Calculated properties

formula & symmetry & system & theory & remark & result \\
\hline
hexagonal La2O3 & P-3m1 & vacancy of La, charge 0, spin 1/2, about C1 symmetry, nucleus: O with 1 O at 1.33 Å and 5 La at 2.78 to 2.91 Å, 1.33 Å from the atom with the most spin & r2SCAN on HSE06 geometries & a lower, rearranged state exists; the state is in doubt & spin density integrated over the atom's Voronoi cell 0.367 electrons \\
the aqueous cleavage of the Si-N bond of Si(NH2)2(OH)-NHSiH3 (a cluster model of silicon nitride) by HF with H3O⁺ & - & 3 further explicit waters, etchant at 1 mol/L, its parts already together, associative path & r2SCAN-D4/SMD//B3LYP-D4 & this method missed its lab check & Gibbs free energy of association of the separated reactants into the reactant complex at 25 °C -29.7 kJ/mol; ΔG_TS1 referenced to the separate reactants (Si–F bond making and H transfer, T = 25 °C) -14.8 kJ/mol; Gibbs free energy of the first intermediate (adduct) relative to the separated reactants at 25 °C -59.8 kJ/mol; second-intermediate free energy referenced to the free reactants (adduct, 25 °C) -108.9 kJ/mol; Gibbs free energy of TS3 (Si-O bond formation) relative to the separated reactants at 25 °C -77.1 kJ/mol; free energy of adduct intermediate IM3 with respect to the isolated reactants at 25 °C -95.9 kJ/mol \\
ZnO & P63mc & wurtzite structure, in shear on (0001) along [2-1-10], other stresses relaxed & RPBE & not checked against measurements & γ_eng at τ_peak 28 % \\
CH2OH adsorbed on Mo(110) & - & - & rev-vdW-DF2 & this method missed its lab check & formation energy referenced to gas-phase CH4, H2O and H2 0.48 eV \\
α-AlF3 & - & boron at an interstitial site & DD-RSH-CAM & a lower state may be missing; the host's gap may be too wide; this method missed its lab check & charge-state transition level (-1/-3) referenced to the VBM 14.32 eV; charge-state transition level (-1/-3) under the CBM 1.19 eV \\
O vacancy with added F near the amorphous HfO2/amorphous In2O3 interface & - & z = 0.0 Å into amorphous HfO2, with z = 0 at interface 1 & HSE & one site in one model & spin-only total magnetic moment of the supercell, charge state +1 0.00 μ_B; nearest-neighbour distance of the F atom (F–Hf), q = +1 2.219 Å; atomic charge of F in the intrinsic atomic orbital basis, charge state +1 -0.50 e \\
Ag & Fm-3m & substrate-free layer, 3.08 nm thick, parallel to the (100) plane, 15 monolayers, 300 K, transport along [011] & PBEsol on rescaled r2SCAN geometries & not checked against measurements & width-normalized ballistic conductance 35.5 G₀/nm; conductance per unit cross-section in the ballistic limit 0.905 ×10¹⁵ S/m²; (G_bal/A)/(G_bal/A)_bulk 0.978; fraction of bulk conductivity at the same constant scattering time 0.940 \\
4H-SiC & P63mc & Hg on Si's site, in its lowest form at each charge & DD-r2SCAN & not checked against measurements & charge-state transition level (-1/-2) referenced to the VBM 1.81 eV; pressure derivative of the (-1/-2) level position above the valence-band maximum 5 meV/GPa; pressure coefficient of the energy separation from the (-1/-2) level up to the CBM -2 meV/GPa \\